an isolated system of one neutral nickel atom and one neutral tungsten atom (lowest state found, φ defined by V(r) = (Z_1Z_2e²/4πε_0r)φ(r)) was studied in scalar-relativistic r2SCAN (remark: not checked against measurements; lacks spin-orbit coupling, which matters here), where its screening function χ at an internuclear separation of 1 Å equals 0.00453, its screening function χ at an internuclear separation of 1.1 Å equals 0.00295, its screening function χ at an internuclear separation of 1.2 Å equals 0.00190, its screening function χ at an internuclear separation of 1.3 Å equals 0.00120, its screening function χ at an internuclear separation of 1.4 Å equals 0.000729 and its screening function χ at an internuclear separation of 1.5 Å equals 0.000417. a 5-atom silver nucleus on the clean MgO(100) surface (most stable of the structures adsorbed flat) was studied in r2SCAN+rVV10, where its smallest Ag-Ag separation within the cluster equals 2.68 Å, its closest contact with a surface O atom equals 2.49 Å, its net Bader charge of the cluster equals -0.28 e, its cluster-projected net spin moment, Hirshfeld scheme equals 0.8 μ_B and its cluster–support adhesion energy, E_adh (gas-phase cluster fixed in the adsorbed geometry as reference, positive for binding) equals 2.13 eV. Within HSE06 + Boltzmann transport with a constant relaxation time, Li2Ta3N5 (C2/m) (r2SCAN-optimized geometry with lattice parameters b < c < a) (remark: the same calculation in r2SCAN missed its lab check on Hall coefficients for a constant mean free path; so anisotropic that a polycrystal's value can lie far from the mean) is found to have a directional mean of the ordinary Hall coefficient for ω_cτ ≪ 1 at 295 K (R_H < 0 for electrons) of -3.46 ×10⁻¹⁰ m³/C. the Ruddlesden-Popper phase Sr4Zr3O10 (stress-free, space group P21/c, the ideal Ruddlesden-Popper cell's axes a ≤ b, single domain at 0 K and fixed strain) was studied in r2SCAN+rVV10 with PBEsol's Born charges and ε∞ (remark: the Ruddlesden-Popper cell can't hold tilts that may lower it), where its lowest principal static dielectric constant equals 21.0, its second-largest eigenvalue of the total (electronic + ionic) dielectric tensor equals 28.7 and its highest principal value of the static permittivity tensor equals 36.3. the second transition state in the aqueous cleavage of the Si-C bond of Si(OH)3-CH2SiH3 (a cluster model of SiC or SiCO) by water (helped by NH3) (3 further explicit waters, etchant at 1 mol/L, associative path; at this point: Si-C breaks and H transfer) was studied in B3LYP-D4/C-PCM, where its Si–C(leaving group) distance equals 2.823 Å and its imaginary frequency magnitude equals 208 cm^-1. TiFe (Pm-3m) (r2SCAN structure) was studied in LAK + Boltzmann transport with a constant mean free path (remark: the same calculation in r2SCAN missed its lab check), where its ordinary Hall coefficient R_0 in the weak-field limit at 295 K (negative for electron-like carriers) equals 3.92 ×10⁻¹⁰ m³/C. Within HSE06, silicon dangling bond with two Si neighbors and one O neighbor, near the interface between Si(001) and HfO2 (0.6 Å into the Si from interface 2, the lower (001) face of Si against HfO2, total charge +1, reaction: Si-H + H in a bond of the channel → bare Si + H2) (remark: one path at one site in one model; this method missed its lab check) is found to have a forward activation energy of 1.08 eV, an activation energy of the reverse reaction of 0.74 eV and a ΔE = E_final − E_initial of 0.34 eV. Within rev-vdW-DF2//r2SCAN+rVV10, (cyclopentadienyl)tris(dimethylamido)hafnium adsorbed on a full inhibitor layer of pyridine (bound by pyridine → pyridine*; 2.5 per nm²), less one molecule per cell, on bare ruthenium(0001) (supercell area of 1.57 nm²) (remark: not checked against measurements) is found to have a molecular ΔE_ads (negative for binding) of -1.65 eV. Within ωB97M-V/SMD//B3LYP-D4, the aqueous cleavage of the Ge-Sn bond of GeH2(OH)-SnH3 (a cluster model of GeSn) by F⁻ (3 further explicit waters, etchant at 1 mol/L, direct path with no adduct) (remark: this method missed its lab check; the change with temperature is unreliable) is found to have an overall free-energy barrier ΔG‡ (80 °C, largest climb from the reactants or any earlier minimum) of 140.4 kJ mol⁻¹ and a log₁₀(k_TST/s⁻¹) per bond (80 °C, [etchant] = 1 M) of -7.9. an O vacancy with 2 La in place of 2 Hf beside it near the interface of amorphous HfO2 on amorphous In2O3 (5.4 Å into the amorphous HfO2 from interface 1) was studied in HSE06 (remark: one site in one model; this method missed its lab check), where its isotropic 17O hyperfine parameter at the most spin-polarized atom in charge state +1 equals -79.0 MHz. a substrate-free HfO2 film 2 cation layers thick, cut parallel to the (001) plane of the monoclinic P21/c crystal (clean slab with optimized in-plane lattice vectors, areas as cleaved) was studied in LDA on r2SCAN+rVV10 geometries (remark: not checked against measurements; the film left that phase as it relaxed, and what it became depends on the search), where its surface excess energy per unit area relative to the parent crystal, averaged over both sides equals 1.076 J/m², its E − E(bulk monoclinic P21/c) equals 885.1 meV per cation and its absolute vacuum-level difference between the two surfaces equals 0.00 eV. Within LAK ΔSCF on r2SCAN geometries, a Pt atom (bonded to 1 O at 2.08 Å and 9 Pt at 2.72 to 2.98 Å; in the electrode's outer plane) in a stack of amorphous Al2O3 between Pt(111) electrodes (remark: atoms' shifts narrowly missed their lab check; one small model of the interface) is found to have a relative Pt 4f binding energy (mean line inside the electrode set to zero) of 0.19 eV. Within harmonic transition-state theory on RPBE//rev-vdW-DF2, the reaction Cu(acac)* → Cu(CH3C(O)CHC(CH2)O)* + H* on Cu(111) (acac: acetylacetonate) is found to have a decadic logarithm of the forward rate coefficient in s⁻¹ at 200 °C of -7.7, a decadic logarithm of the forward rate coefficient in s⁻¹ at 300 °C of -4.3, a decadic logarithm of the forward rate coefficient in s⁻¹ at 400 °C of -1.8 and a log10 of the backward rate constant in site⁻¹ s⁻¹ at 300 °C and unit coverages of 7.6. N hopping between interstitial positions in AuAl2 (Fm-3m) (in 1 bar NH3 + 1 bar H2, dilute limit assumed, compound phases excluded) was studied in RPBE + harmonic transition-state theory on rescaled r2SCAN geometries and vibrations (remark: not checked against measurements), where its base-10 logarithm of the permeability in atoms per meter per second at 100 °C equals -10.0, its base-10 logarithm of the permeability in atoms per meter per second at 400 °C equals 5.2 and its base-10 logarithm of the permeability in atoms per meter per second at 800 °C equals 12.4. A substitutional Mg impurity at the Al site (Mg(Al)) in 2H-AlN was studied in HSE06 (remark: a further charge may be stable; not checked against measurements), where its maximum stable charge state equals 0.00 e and its lowest stable charge state equals -1 e. An O atom (bonded to 1 Ga and 2 Zn; to 2 Ga and 2 Zn without the defect; 3.08 Å from the defect) at an O vacancy holding one H (charge -1; as H on metal; the missing O was bonded to 1 Ga and 3 Zn; nearest metals Zn at 1.8 Å, Zn at 1.9 Å, Zn at 2.0 Å, Ga at 3.0 Å and In at 3.3 Å) in non-crystalline InGaZnO4 was studied in r2SCAN (remark: such values missed their lab check; a learned potential made the glass; it may ionize in a larger cell; metals trap two of the electrons, and in HSE06 such forms are almost never as stable as charge +1), where its electric quadrupole coupling constant C_Q of the O-17 nucleus equals 4.74 MHz and its asymmetry parameter of the nuclear quadrupole interaction equals 0.70. Within r2SCAN-D4//ωB97X-D3(BJ), the gas-phase dissociative electron attachment e⁻ + Ti(MeCp)Cl3 → Ti(MeCp)Cl2 + Cl⁻ (remark: not checked against measurements) is found to have a minimum energy thermochemically required for the reaction at 0 K of 0.32 eV. Zn at the Σ5 (001) twist grain boundary in bcc Mo (one solute atom per 0.99 nm²) was studied in PBEsol (remark: the same calculation in r2SCAN missed its lab check), where its ΔE_seg for the most stable segregation site, bulk Mo substitutional reference (negative = attractive) equals -0.48 eV. MoCl5 adsorbed on a full inhibitor layer of benzenethiol (bound by PhSH → C6H5* + S* + ½ H2; 2.0 per nm²) on bare tungsten(110) (supercell area of 1.48 nm²) was studied in r2SCAN+rVV10 (remark: not checked against measurements; the inhibitors move aside, over an unknown barrier), where its molecular ΔE_ads (negative for binding) equals -2.18 eV. the monoclinic P21/c phase of ZrO2 with 12.5% of its cations replaced by Si plane by plane in adjacent cation planes normal to a of the polar phase (no external stress, supercell composition Zr28Si4O64) was studied in r2SCAN (remark: not checked against measurements), where its shortest pseudocubic lattice parameter equals 5.112 Å, its b_pc (a_pc ≤ b_pc ≤ c_pc) equals 5.160 Å and its longest pseudocubic lattice parameter equals 5.328 Å. A Zn atom (neighbours O at 1.84, 1.93, 1.97 and 2.12 Å; nearest metal In at 2.85 Å; 3.42 Å from the defect) at interstitial H (charge +1; as a hydroxyl; nearest metals In at 2.5 Å, In at 2.7 Å, In at 2.8 Å, Zn at 2.8 Å and In at 2.9 Å) in amorphous 2:1:2 indium-gallium-zinc oxide was studied in LAK on r2SCAN geometries (remark: such values missed their lab check; a learned potential made the glass; includes a lasting rearrangement of the glass; the sign means little, as η is near 1), where its ⁶⁷Zn quadrupolar coupling constant C_Q equals 27.9 MHz and its asymmetry parameter of the nuclear quadrupole interaction equals 0.92. Within r2SCAN, an In atom (neighbours O at 2.07, 2.13, 2.14, 2.18 and 2.21 Å; nearest metal In at 3.05 Å; 4.52 Å from the defect) at an O vacancy (charge +1; the missing O was bonded to 2 In and 2 Zn; nearest metals Zn at 2.0 Å, In at 2.1 Å, In at 2.3 Å, Zn at 2.4 Å and In at 3.2 Å) in amorphous 1:1:2 indium-gallium-zinc oxide (remark: not checked against measurements; a learned potential made the glass; this method's Ga and In couplings were 30 to 70% too small in two measured radicals; the isotropic part lacks core polarization; this form is never the stable one in HSE06) is found to have a ¹¹⁵In Fermi contact hyperfine coupling of 117 MHz, a principal value of A(¹¹⁵In) with the smallest magnitude of 115 MHz, a ¹¹⁵In A-tensor principal value (middle by absolute value) of 115 MHz and a principal ¹¹⁵In hyperfine coupling constant of greatest magnitude of 120 MHz. the reaction RhF6* + AlCl2* → RhF5* + AlCl2F* on the Al/Rh-terminated RhAl(110) surface was studied in harmonic transition-state theory on RPBE//rev-vdW-DF2 (remark: only an estimate, as no saddle converged), where its log10 of the backward rate constant in site⁻¹ s⁻¹ at 300 °C and unit coverages equals -20.2. Within PBEsol, the band of the C-H stretch of CH bonded to two C (5 modes per cell) at the reacting site after the step O-H* + SiPh(OMe)3 → O-SiPh(OMe)2* + MeOH on amorphous SiO2 with 4.1 OH per nm² (1.5 nm² cell) (remark: such values missed their lab check in r2SCAN+rVV10; one small patch, and a learned potential made the glass; the product may have lower forms) is found to have an intensity-weighted mean harmonic frequency of 3091 cm^-1. Within HSEsol, substitutional Y (Y(Si)) in Si-I (most favourable atomic arrangement for each defect charge) is found to have a trap level E_t − E_v (+/0) of 0.26 eV, a d(E_T − E_V)/dp, +1/0 level of -2 meV/GPa and a pressure coefficient of E_C − ε(+1/0) of -15 meV/GPa. Within PBE0-D3(BJ)//ωB97X-D3(BJ), the gas-phase dissociative electron attachment e⁻ + Et2S2 → CH3CH2SSCH2CH2⁻ (as loosely held pieces) + H (parent molecule: diethyl disulfide) (remark: not checked against measurements) is found to have a minimum energy thermochemically required for the reaction at 0 K of 2.20 eV. Within harmonic transition-state theory on optB88-vdW//rev-vdW-DF2, Ta(NH)Br3(ads) → TaNBr3(ads) + H(ads) on ε-TaN(10-11) (N termination) (remark: the same calculation in rev-vdW-DF2 missed its lab check on barriers) is found to have a decadic logarithm of the forward rate coefficient in s⁻¹ at 200 °C of 8.2, a decadic logarithm of the forward rate coefficient in s⁻¹ at 300 °C of 9.1, a decadic logarithm of the forward rate coefficient in s⁻¹ at 400 °C of 9.7 and a log10 of the backward rate constant in site⁻¹ s⁻¹ at 300 °C and unit coverages of -2.3. the gas-phase reaction Si(CH3)3(N(CH3)2) → Si(CH3)3(NCH3) + CH3 was studied in r2SCAN-D4//PBE0-D3(BJ), where its enthalpy change for the reaction at 298 K equals 313.3 kJ mol⁻¹. gaseous MoMe5⁻ (anion of: pentamethylmolybdenum) was studied in ωB97M-V//ωB97X-D3(BJ), where its ground-state multiplicity equals 3. vacancy-compensated Dy-doped Pca2₁ HfO2, Dy on 6.25% of cation sites and vacancies on 1.56% of O sites (cell and ions relaxed to zero stress, single Hf30Dy2O63 SQS cell) was studied in r2SCAN+rVV10, where its crystal volume per cation-sublattice site equals 33.50 Å³ and its mean anion polar displacement (fluorite reference) equals 0.273 Å. Within PBEsol on r2SCAN geometries, the intrinsic-type stacking fault on the (111) plane of GaP (F-43m) is found to have an electron potential-energy step across the fault, towards the cation face of -0.012 eV. H2O on the InP(100) 2×2 reconstruction, P-dimer terminated, one H per dimer (molecular adsorbate, areal density 0.72 nm⁻²) was studied in HSE06-D3//r2SCAN+rVV10 (remark: not checked against measurements), where its E_ad (negative values indicate attraction to the surface) equals -0.39 eV.